Calculated properties

Formula	Space group	Case	Functional	Lattice constant a [Å]	Cell parameter along the c axis [Å]	Average distance from the dopant site to its 4 nearest neighbors [Å]	Relative change in volume per atom [%]
ordered In$_{0.25}$Ga$_{0.75}$P	#160	S$_\text{P}$ center (site 2 of 4), 1 in 16	PBE	3.994	39.02	2.502	1.123